## decomposition of adsorbed CH3C(C)CHCC to adsorbed CH3C(C)CHC and adsorbed atomic carbon on the Ru(0001) surface
optB88-vdW//rev-vdW-DF2 results
remark: the same calculation in rev-vdW-DF2 missed its lab check
forward barrier Ea,fwd, referenced to the adsorbed reactant: 1.12 eV

## the reaction Mo(CH2CHCH2)Cp(CO)2* → Mo(CH2CHCH)Cp(CO)2* + H* on Mo(110) precovered with 1.7 CH2CHCH2 per nm², 1.75 nm² cell
RPBE//rev-vdW-DF2 results
remark: an adsorbed state may be short-lived
forward barrier Ea,fwd, referenced to the adsorbed reactant: 0.48 eV